DFT results

crystal, symmetry, method, result
cesium neptunium selenide CsNpSe₂, P6₃/mmc, r²SCAN+rVV10, centre of gravity of the occupied Se 4p states with respect to the top of the valence band -2.86 eV
cesium cobalt fluoride Cs₂Co₃F₈, C2/m, r²SCAN+U shifted to the HSE06 gap, direct optical absorption onset E_onset at 1 μm⁻¹ 5.32 eV; theoretical optical absorption onset relative to Eg 0.62 eV; direct optical absorption onset E_onset at 10 μm⁻¹ 8.29 eV; α_dir(589 nm) 0.00 per μm; η_max of an ideal 0.5 μm thick solar cell (direct transitions only) 0.0 %